Computed values

amorphous SiO$_{2}$ surface with an OH density of 4.1 nm⁻², reaction O-[C3H9Si]* + Ta(NtBu)(NMe2)3 → O-Ta(NtBu)(NMe2)2* + [C3H9Si]NMe2 (Ta(NtBu)(NMe2)3 = (tert-butylimido)tris(dimethylamido)tantalum) at a full inhibitor layer of (dimethylamino)trimethylsilane (bound by SiMe3(NMe2) + H* → SiC3H9* + C2H7N; 2.8 per nm²), less one molecule per cell,, at a gas pressure of 10 Pa, in a 1.45 nm² simulation cell; transition-state theory on ωB97M-V//r2SCAN+rVV10 (remark: not checked against measurements; from a constrained structure, not a true saddle; one patch of a glass that a learned potential made; the slab has a lower form; the true top may be higher; with estimated vibrations); log10 of the site-normalized net reaction rate in s⁻¹ at 150 °C, with competing channels neglected: -13.5; log10 of the site-normalized net reaction rate in s⁻¹ at 250 °C, with competing channels neglected: -11.6; log10 of the site-normalized net reaction rate in s⁻¹ at 350 °C, with competing channels neglected: -10.3
bare Cu(111) surface, reaction AlH3(NMe3) → AlH2(NMe3)* + H* (AlH3(NMe3) = trihydrido(trimethylamine)aluminium) at a full inhibitor layer of aniline (bound by aniline → C6H6N* + ½ H2; 5.4 per nm²), at a gas pressure of 10 Pa, in a 1.48 nm² simulation cell; transition-state theory on r2SCAN+rVV10 (remark: not checked against measurements; a lower path may exist; from a constrained structure, not a true saddle; the final products' energy is unknown; with estimated vibrations); log10 of the site-normalized net reaction rate in s⁻¹ at 150 °C, with competing channels neglected: -44.2; log10 of the site-normalized net reaction rate in s⁻¹ at 250 °C, with competing channels neglected: -35.8; log10 of the site-normalized net reaction rate in s⁻¹ at 350 °C, with competing channels neglected: -30.0
pristine (100) surface of TiN, reaction Mo(CO)6 → Mo(CO)5* + CO* at a full inhibitor layer of butanoic acid (bound by nPrCOOH → C4H7O2* + ½ H2; 5.6 per nm²), at a gas pressure of 10 Pa, in a 1.78 nm² simulation cell; transition-state theory on optB88-vdW//r2SCAN+rVV10 (remark: not checked against measurements; from a constrained structure, not a true saddle; its electronic state is in doubt; the final products' energy is unknown; with estimated vibrations); log10 of the site-normalized net reaction rate in s⁻¹ at 150 °C, with competing channels neglected: -53.8; log10 of the site-normalized net reaction rate in s⁻¹ at 250 °C, with competing channels neglected: -43.9; log10 of the site-normalized net reaction rate in s⁻¹ at 350 °C, with competing channels neglected: -37.2
Cl-covered m-HfO$_{2}$($\bar{1}$11) (terminal: 2.3 nm⁻², bridging: 6.9 nm⁻²), reaction Cl* + Hf(NMe2)4 → NMe2* + HfCl(NMe2)3 (Hf(NMe2)4 = tetrakis(dimethylamido)hafnium), at a gas pressure of 10 Pa, in a 1.31 nm² simulation cell; transition-state theory on optB88-vdW//r2SCAN+rVV10 (remark: r2SCAN+rVV10 missed its lab check on sticking probabilities; a lower path may exist; includes the strain of a crowded layer); log10 of the site-normalized net reaction rate in s⁻¹ at 150 °C, with competing channels neglected: -11.8; log10 of the site-normalized net reaction rate in s⁻¹ at 250 °C, with competing channels neglected: -10.7; log10 of the site-normalized net reaction rate in s⁻¹ at 350 °C, with competing channels neglected: -9.9; log10 of the site-normalized net reaction rate in s⁻¹ at 450 °C, with competing channels neglected: -9.3
bare W(110) surface, reaction Mo(CO)6 → Mo(CO)5* + CO* at a full inhibitor layer of (dimethylamino)dimethyl(octyl)silane (bound by SiMe2(nOct)(NMe2) → SiC11H26N* + CH3*; 1.3 per nm²), at a gas pressure of 10 Pa, in a 1.48 nm² simulation cell; transition-state theory on r2SCAN+rVV10 (remark: not checked against measurements; from a constrained structure, not a true saddle; the inhibitors move aside, over an unknown barrier; the rate leaves out the wait in a deeper state, so may be far too fast; the top may be a constrained point on the way into the layer; with estimated vibrations); log10 of the site-normalized net reaction rate in s⁻¹ at 150 °C, with competing channels neglected: -0.3; log10 of the site-normalized net reaction rate in s⁻¹ at 250 °C, with competing channels neglected: -0.3; log10 of the site-normalized net reaction rate in s⁻¹ at 350 °C, with competing channels neglected: -0.3
bare Ru(0001) surface, reaction [C4H10O3P]H* + HfCl4 → [C4H10O3P]HfCl3* + HCl at a full inhibitor layer of butylphosphonic acid (bound by BuPO3H2 → PC4H10O3* + ½ H2; 5.7 per nm²), less one molecule per cell,, at a gas pressure of 10 Pa, in a 1.57 nm² simulation cell; transition-state theory on optB88-vdW//r2SCAN+rVV10 (remark: not checked against measurements; a higher saddle may lie on the way; from a constrained structure, not a true saddle; the reference layer relaxed to a lower form; the top may be a constrained point on the way into the layer; with estimated vibrations); log10 of the site-normalized net reaction rate in s⁻¹ at 150 °C, with competing channels neglected: -11.5; log10 of the site-normalized net reaction rate in s⁻¹ at 250 °C, with competing channels neglected: -9.3; log10 of the site-normalized net reaction rate in s⁻¹ at 350 °C, with competing channels neglected: -7.9